Computed values

We ran r²SCAN+rVV10 on Pb3O4 (space group Pbam) ((001)-plane biaxial strain: +1%, cell clamped out of plane) and found that its hole eff. mass (directional harmonic avg.) is 0.489 m_0, its ΔE vs. the undeformed cell is 1.115 meV atom⁻¹ and its average in-plane stress (tensile positive) is 1.021 GPa.
When BiInCsH (space group P3m1) (+1% equibiaxial strain in (0001)) is calculated with sX-LDA (remark: doubtful: the gap is so narrow that the bands may be crossed or inverted), the calculated lowest direct bandgap is 0.081 eV.
We ran PBEsol+D3(BJ) on AgHg2GaTe4 (space group I-42m) (-2.25% biaxial strain in the (001) plane) and found that its calculated band gap is 0.00 eV.
We ran r2SCAN on AlGaPd2Mg4 (space group P-62m) and found that its E − E(P-6m2 ordering) is -2.596 meV atom⁻¹.
When MnBa2SO6 (space group P4/mmm) is calculated with HSE06 (remark: not the ground state), the formation energy per atom is -1.74 eV per atom.
We ran PBEsol+D3 on Ca2SrBaP2O (space group I4mm) and found that its effective mass of electrons is 0.19 m_0.
When Au4CdMg3Ba3 (space group Cm) is calculated with WC (remark: doubtful: it includes the strain energy of another functional's geometry), the formation energy per atom is -0.61 eV per atom.
We ran r²SCAN+rVV10 on Ge2Te3 (space group P-31m) (ε_[0001] = +1.5%, uniaxial) and found that its mean ε_trans is -0.200 %.
When GeI3 (space group R-3) is calculated with revPBE0, the calculated band gap is 3.64 eV.
When RbVN2 (space group Fd-3m) (on the lattice of CsVN2) is calculated with SG4 (remark: doubtful), the hole eff. mass (directional harmonic avg.) is 0.259 m_0.
We ran PBEsol on Ta2P (space group I4/mcm) and found that its cell volume per atom is 15.2 Å³ per atom.
We ran LDA on Fe2YC6 (space group P6/mmm) (at the lattice parameters of YFe2O6) and found that its calculated band gap is 0.00 eV.
We ran MACE-MPA-0 (machine-learned potential) on In3Au2Pt6Pd (space group P3m1) and found that its stiffness matrix element C11 is 229.4 GPa, its stiffness matrix element C12 is 154.9 GPa, its stiffness matrix element C13 is 106.7 GPa, its stiffness matrix element C33 is 236.4 GPa and its stiffness matrix element C44 is 14.65 GPa.
When Sc2O3 (space group Pbca) is calculated with HSE06, the calculated lowest direct bandgap is 5.813 eV. As measured, Sc2O3 (cubic, Ia-3) has a band gap of 6.0 eV.
We ran PBEsol on Ga4GeSe3 (space group P2/c) and found that its formation energy per atom is -0.30 eV per atom.
We ran PBEsol on W2TaZrC4 (space group C2/m) (external pressure of 3 GPa) and found that its calculated band gap is 0.00 eV.